{"formula": "Zn3YMg3(0001) surface", "sg": "P63/m", "case": "t_film = 11.4 Å", "xc": "optB86b-vdW", "DOS within ~0.2 eV of EF [states/eV per atom]": 0.620}
{"formula": "ZnBa2O3", "sg": "C2/c", "case": "Ru atom occupying a Zn lattice site, 1 out of 4", "xc": "r2SCAN+rVV10", "remark": "doubtful: a missing or small moment may come from starting with too little spin, or none", "total magnetic moment per cell [Bohr magnetons]": 2, "largest atomic spin magnetic moment [Bohr magnetons]": 1.214}
{"formula": "ordered Si0.5Ge0.5O2", "sg": "C2", "xc": "HSE06", "remark": "doubtful: it includes the strain energy of another functional's geometry", "ΔE_mix vs. Ibam SiO2 and Ibam GeO2 [meV per atom]": 6.642}
{"formula": "Sn3Ta2Se10", "sg": "P-1", "case": "Bi atom occupying a Sn lattice site (site 1 of 2), 1 out of 6", "xc": "r2SCAN+rVV10", "DOS within ~0.4 eV of EF [states/eV per atom]": 0.248}
{"formula": "Ta4ZnC2P", "sg": "P-6m2", "case": "Ge substituting for C, 1 in 8", "xc": "TM", "remark": "doubtful: it includes the strain energy of another functional's geometry", "energy of substitution [eV]": 4.11}
{"formula": "Ba6FeCoC8", "sg": "P-1", "xc": "HSE06", "computed band gap [eV]": 0.00}
{"formula": "Sn4Ni2Pd(0001) surface", "sg": "R-3m", "case": "t_film = 8.9 Å", "xc": "r2SCAN", "average nearest-neighbor distance [Å]": 2.595, "slab thickness between the outermost nuclei [Å]": 6.925, "min. internuclear distance [Å]": 2.546}
{"formula": "Ni3Sc2Y(110) surface", "sg": "P4/mmm", "case": "t_film = 4.5 Å", "xc": "r2SCAN", "surface energy per unit area [J/m2]": 1.20}
{"formula": "RuRhNi2", "sg": "I-4m2", "case": "(100) surface, 3.6 Å film", "xc": "r2SCAN", "DOS within ~0.2 eV of EF [states/eV per atom]": 1.657}
{"formula": "In7As5Sb2", "sg": "Cm", "case": "S substituting for As (site 1 of 5), 1 in 15", "xc": "LDA", "remark": "doubtful: it includes the strain energy of another functional's geometry", "energy of substitution [eV]": -0.42}
{"formula": "Sc3Pt2Al", "sg": "Immm", "case": "(100) surface, 3.5 Å film", "xc": "HSE06", "vacuum work function [eV]": 3.01}
{"formula": "Cr2Sr3O8", "sg": "C2", "case": "neutral vacancy on the Sr sublattice (10-fold site), calculated in a cell of 26 atoms", "xc": "r2SCAN", "greatest distance moved by any host atom [Å]": 0.287}
{"formula": "AuNiBaP(101) surface", "sg": "P4/nmm", "case": "t_film = 7.3 Å", "xc": "r2SCAN", "remark": "doubtful", "DOS within ~0.2 eV of EF [states/eV per atom]": 0.680}
{"formula": "Sc2MnPd9", "sg": "P4/mmm", "case": "neutral Mn-on-Pd antisite (site 1 of 4), 24-atom cell", "xc": "PBEsol", "DOS within ~0.4 eV of EF [states/eV per atom]": 0.629, "DOS spin polarization near EF [%]": 10.71, "total magnetic moment per cell [Bohr magnetons]": 12.82, "largest atomic spin magnetic moment [Bohr magnetons]": 3.906}
{"formula": "Mn3Ge(10-11) surface", "sg": "P63/mmc", "case": "t_film = 12.0 Å", "xc": "HISS", "remark": "doubtful", "vacuum work function [eV]": 3.95}
{"formula": "In8Te2Se3S3", "sg": "Cm", "case": "sheet, 2 layers", "xc": "r2SCAN+D3(BJ)-ATM", "conduction-band effective mass [m0]": 0.20}